First-principles data

Within r²SCAN, ordered W0.75Mo0.25ZrSi2 in #6 is found to have a density of electronic states g(E) within roughly 0.4 eV on either side of the Fermi level of 0.493 states/eV per atom.
Within LDA, RuCo3NiSi10 in Cm (at 4 GPa) (remark: doubtful: the cells may differ in a second way, such as a distortion that only some of them made, so their differences needn't come from the stated change) is found to have a density of electronic states g(E) within roughly 0.4 eV on either side of the Fermi level of 0.289 states/eV per atom.
Within GGA-PBE, Ni8CoFe3 in #10 is found to have a density of electronic states g(E) within roughly 0.4 eV on either side of the Fermi level of 0.815 states/eV per atom, a spin polarisation of the electronic states near the Fermi level of -56.08 % and a maximum local spin moment of 2.896 Bohr magnetons.
Within GGA-PBEsol, Co8Mo3Ti in #115 (+1% biaxial strain in the (001) plane) is found to have a density of electronic states g(E) within roughly 0.4 eV on either side of the Fermi level of 1.601 states/eV per atom, a spin polarisation of the electronic states near the Fermi level of -12.04 %, a maximum local spin moment of 0.548 Bohr magnetons, an elastic strain energy of 2.749 meV atom⁻¹ and an average in-plane stress (tensile positive) of 4.111 GPa.
Within GGA-PBEsol, V3TaO8 in #65 is found to have a density of electronic states g(E) within roughly 0.4 eV on either side of the Fermi level of 0.433 states/eV per atom, a spin polarisation of the electronic states near the Fermi level of 95.70 % and a maximum local spin moment of 1.343 Bohr magnetons.
TiMoCo2Si2 in P21/m was studied in GGA-PBEsol, where its density of electronic states g(E) within roughly 0.4 eV on either side of the Fermi level equals 0.705 states/eV per atom.
Within r2SCAN+SOC, ordered ZrSe0.5Te1.5 in #156 is found to have a density of electronic states g(E) within roughly 0.4 eV on either side of the Fermi level of 0.281 states/eV per atom.
Within GGA-PBE, Ir3RuO8 in #148 (-2.4% biaxial strain in the (0001) plane, other dimensions held) (remark: doubtful) is found to have a density of electronic states g(E) within roughly 0.4 eV on either side of the Fermi level of 0.574 states/eV per atom.